r2SCAN ΔSCF gives an In atom (with a share of the trapped electrons; neighbours O at 2.23, 2.23, 2.25 and 2.41 Å; nearest metal In at 2.98 Å; 1.84 Å from the defect) at an O vacancy holding one H (charge -1; as H on metal; the missing O was bonded to 3 In; nearest metals In at 1.7 Å, In at 1.8 Å, In at 2.2 Å, Zn at 3.1 Å and In at 3.2 Å) in am-InGaZnO4 (remark: not checked against measurements; a learned potential made the glass; it may ionize in a larger cell; metals trap two of the electrons, and in HSE06 such forms are almost never as stable as charge +1; without the cell's charged background, about 0.2 eV higher per unit of positive charge) an EB(In 3d) − ⟨EB(In 3d, defect-free film)⟩ of -0.55 eV.
HSE06 ΔSCF on r2SCAN geometries predicts that an In atom (with a share of the trapped electrons; neighbours O at 2.04, 2.10, 2.29 and 2.36 Å; nearest metal In at 2.66 Å; 2.27 Å from the defect) at an O vacancy (charge 0; the missing O was bonded to 3 In; nearest metals In at 1.5 Å, In at 2.3 Å, In at 2.8 Å, In at 3.8 Å and In at 3.9 Å) in amorphous phase of In-Ga-Zn-O with 4:1:1 cation stoichiometry (remark: not checked against measurements; a learned potential made the glass; includes a lasting rearrangement of the glass) has an EB(In 3d) − ⟨EB(In 3d, defect-free film)⟩ of 0.11 eV.
LAK ΔSCF on r2SCAN geometries gives the metal atom (of those within 4 Å) whose 1s level changes most at an O vacancy (charge +2) in amorphous phase of In-Ga-Zn-O with 1:2:1 cation stoichiometry (remark: not checked against measurements; a learned potential made the glass; without the cell's charged background, about 0.2 eV higher per unit of positive charge; some sites aren't minima in HSE06; some sites include a lasting rearrangement of the glass) a lowest In 3d chemical shift from the mean indium binding energy in the defect-free film (6 sites where the atom is indium) of -0.13 eV and a XPS binding-energy shift of In 3d from the indium average in the defect-free film (highest value among 6 sites where the probed atom is In) of 1.10 eV.
r2SCAN ΔSCF gives an In atom (with a share of the trapped electrons; neighbours O at 2.17, 2.27, 2.27 and 2.40 Å; H at 1.91 Å; nearest metal Ga at 2.82 Å; 1.77 Å from the defect) at an O vacancy holding one H (charge -1; as H on metal; the missing O was bonded to 1 In, 1 Ga and 1 Zn; nearest metals In at 1.8 Å, Zn at 2.1 Å, Ga at 2.3 Å, In at 3.2 Å and In at 3.3 Å) in amorphous phase of In-Ga-Zn-O with 2:3:1 cation stoichiometry (remark: not checked against measurements; a learned potential made the glass; it may ionize in a larger cell; metals trap two of the electrons, and in HSE06 such forms are almost never as stable as charge +1; includes a lasting rearrangement of the glass; without the cell's charged background, about 0.2 eV higher per unit of positive charge) an EB(In 3d) − ⟨EB(In 3d, defect-free film)⟩ of -0.03 eV.
HSE06 ΔSCF on r2SCAN geometries gives indium incorporated on the zinc sublattice paired with lithium incorporated on the zinc sublattice (In_Zn–Li_Zn) in ZnSe (charge 0, atom: In with 4 Se at 2.55 to 2.60 Å, part of the defect) (remark: such values missed their lab check, which had only other elements) an In 3d core-level binding energy shift relative to substitutional In on the Zn site in charge state +1 of -0.38 eV.
LAK ΔSCF on r2SCAN geometries predicts that an In atom (neighbours O at 2.09, 2.13, 2.16 and 2.19 Å; H at 1.84 Å; nearest metal In at 3.19 Å; 1.84 Å from the defect) at an O vacancy with one H 2.5 Å away (charge -1; as H on metal; the missing O was bonded to 3 In; the metals nearest to the vacant site are In at 1.7 Å, In at 2.0 Å, In at 2.5 Å, In at 3.3 Å and In at 4.0 Å) in am-In2O3 (remark: not checked against measurements; a learned potential made the glass; it may ionize in a larger cell; metals trap two of the electrons, and in HSE06 such forms are almost never as stable as charge +1; without the cell's charged background, about 0.2 eV higher per unit of positive charge) has an EB(In 3d) − ⟨EB(In 3d, defect-free film)⟩ of 0.02 eV.
LAK ΔSCF on r2SCAN geometries predicts that an In atom (neighbours O at 2.05, 2.16, 2.23 and 2.23 Å; H at 1.87 Å; nearest metal Zn at 3.13 Å; 1.87 Å from the defect) at an O vacancy with one H 3.6 Å away (charge -1; as H on metal; the missing O was bonded to 3 In and 1 Ga; the metals nearest to the vacant site are Zn at 1.5 Å, Ga at 1.6 Å, In at 2.5 Å, Zn at 2.8 Å and Zn at 3.5 Å) in amorphous phase of In-Ga-Zn-O with 3:1:2 cation stoichiometry (remark: not checked against measurements; a learned potential made the glass; it may ionize in a larger cell; metals trap two of the electrons, and in HSE06 such forms are almost never as stable as charge +1; without the cell's charged background, about 0.2 eV higher per unit of positive charge) has an EB(In 3d) − ⟨EB(In 3d, defect-free film)⟩ of -0.07 eV.
LAK ΔSCF on r2SCAN geometries predicts that an In atom (with a share of the trapped electrons; neighbours O at 2.16, 2.19 and 2.40 Å; H at 2.00 Å; nearest metal In at 2.84 Å; 1.63 Å from the defect) at an O vacancy holding one H (charge -1; as H on metal; the missing O was bonded to 3 In and 1 Zn; nearest metals In at 1.6 Å, In at 2.0 Å, Zn at 2.3 Å, In at 2.7 Å and In at 3.6 Å) in In-Zn-O in the amorphous phase (In:Zn at. ratio 1:3) (remark: not checked against measurements; a learned potential made the glass; it may ionize in a larger cell; metals trap two of the electrons, and in HSE06 such forms are almost never as stable as charge +1; without the cell's charged background, about 0.2 eV higher per unit of positive charge) has an EB(In 3d) − ⟨EB(In 3d, defect-free film)⟩ of -0.55 eV.
r2SCAN ΔSCF gives an In atom (neighbours O at 1.98, 2.09, 2.12, 2.20 and 2.29 Å; nearest metal Ga at 2.93 Å; 2.26 Å from the defect) at an O vacancy (charge +2; the missing O was bonded to 1 In, 2 Ga and 1 Zn; nearest metals In at 2.3 Å, Zn at 2.4 Å, Ga at 2.6 Å, Ga at 2.7 Å and Ga at 3.1 Å) in amorphous phase of In-Ga-Zn-O with 3:2:1 cation stoichiometry (remark: not checked against measurements; a learned potential made the glass; without the cell's charged background, about 0.2 eV higher per unit of positive charge) an EB(In 3d) − ⟨EB(In 3d, defect-free film)⟩ of 0.24 eV.
HSE06 ΔSCF on r2SCAN geometries gives an In atom (with a share of the trapped electrons; neighbours O at 2.08, 2.09 and 2.28 Å; nearest metal Zn at 2.60 Å; 2.93 Å from the defect) at interstitial H (charge -1; as a hydroxyl; nearest metals Zn at 2.4 Å, In at 2.8 Å, In at 2.9 Å, In at 3.0 Å and In at 3.1 Å) in In-Zn-O in the amorphous phase (In:Zn at. ratio 2:1) (remark: not checked against measurements; a learned potential made the glass; metals trap two of the electrons, and in HSE06 such forms are almost never as stable as charge +1; without the cell's charged background, about 0.2 eV higher per unit of positive charge) an EB(In 3d) − ⟨EB(In 3d, defect-free film)⟩ of -0.17 eV.
r2SCAN ΔSCF gives an In atom (neighbours O at 2.10, 2.10, 2.22, 2.34 and 2.43 Å; H at 1.82 Å; nearest metal In at 3.23 Å; 1.82 Å from the defect) at interstitial H (charge -1; as H on metal; nearest metals In at 1.8 Å, In at 1.9 Å, Ga at 2.8 Å, In at 3.1 Å and In at 3.4 Å) in In-Ga-O in the amorphous phase (In:Ga at. ratio 3:1) (remark: not checked against measurements; a learned potential made the glass; usually not the lowest form at this charge; without the cell's charged background, about 0.2 eV higher per unit of positive charge) an EB(In 3d) − ⟨EB(In 3d, defect-free film)⟩ of -0.10 eV.
HSE06 ΔSCF on r2SCAN geometries predicts that beryllium incorporated on the indium sublattice paired with a vacancy on the phosphorus sublattice (Be_In–V_P) in InP (charge 0, atom: In with 3 P at 2.60 to 2.66 Å and 1 In at 3.17 Å, 2.1 Å from the defect) (remark: such values missed their lab check, which had only other elements; one k-point can split like atoms by about 0.3 eV) has an In 3d core-level shift relative to the perfect crystal of -0.03 eV.
LAK ΔSCF on r2SCAN geometries predicts that the metal atom (of those within 4 Å) whose 1s level changes most at an O vacancy (charge +2) in amorphous phase of In-Ga-Zn-O with 4:2:3 cation stoichiometry (remark: not checked against measurements; a learned potential made the glass; without the cell's charged background, about 0.2 eV higher per unit of positive charge; some sites include a lasting rearrangement of the glass) has a site-averaged In 3d CLS (11 In sites, site BE minus mean In BE in the defect-free film) of 0.49 eV, a lowest In 3d chemical shift from the mean indium binding energy in the defect-free film (11 sites where the atom is indium) of -0.10 eV, a XPS binding-energy shift of In 3d from the indium average in the defect-free film (highest value among 11 sites where the probed atom is In) of 0.72 eV, an In 3d BE shift vs. the defect-free film's In mean (average of the 4 sites with 4 O as bonded neighbors) of 0.63 eV and an In 3d BE shift vs. the defect-free film's In mean (average of the 7 sites with 5 O as bonded neighbors) of 0.40 eV.
r2SCAN ΔSCF predicts that an In atom (neighbours O at 2.12, 2.14, 2.16, 2.17, 2.19 and 2.28 Å; nearest metal In at 3.13 Å; 2.7 Å from the defect) at interstitial H (charge +1; as a hydroxyl; nearest metals In at 2.6 Å, In at 2.7 Å, In at 2.7 Å, In at 2.8 Å and In at 2.8 Å) in amorphous In-Zn oxide (In:Zn = 5:1) (remark: not checked against measurements; a learned potential made the glass; without the cell's charged background, about 0.2 eV higher per unit of positive charge) has an EB(In 3d) − ⟨EB(In 3d, defect-free film)⟩ of -0.37 eV.
HSE06 ΔSCF on r2SCAN geometries predicts that sulfur incorporated on the arsenic sublattice paired with a vacancy on the indium sublattice (S_As–V_In) in CuAu-type InGaAs2 (In and Ga in alternate (001) planes (the real alloy is mostly random), charge -2, atom: In with 1 S at 2.58 Å and 3 As at 2.63 to 2.64 Å, 2.6 Å from the defect) (remark: such values missed their lab check, which had only other elements; one k-point can split like atoms by about 0.3 eV) has an In 3d core-level shift relative to the perfect crystal of -0.07 eV.
r2SCAN ΔSCF predicts that an In atom (with a share of the trapped electrons; neighbours O at 2.14, 2.15, 2.19 and 2.43 Å; nearest metal Zn at 2.61 Å; 1.64 Å from the defect) at an O vacancy (charge 0; the missing O was bonded to 1 In and 3 Zn; nearest metals Zn at 1.6 Å, In at 1.6 Å, Zn at 2.2 Å, Zn at 2.8 Å and In at 3.3 Å) in In-Zn-O in the amorphous phase (In:Zn at. ratio 1:2) (remark: not checked against measurements; a learned potential made the glass; it may ionize in a larger cell) has an EB(In 3d) − ⟨EB(In 3d, defect-free film)⟩ of -0.38 eV.